Calculated properties

Formula	Symmetry	measured	Functional	Energy of formation [eV per atom]
CaC2-type C2Lu	I4/mmm	formation enthalpy -117 kJ/mol (298 K)	PBE0	-0.2
BeI2	I4_1/acd	BeI2 (phase not stated): formation enthalpy -192.5 kJ/mol (298.15 K)	SCAN	-0.6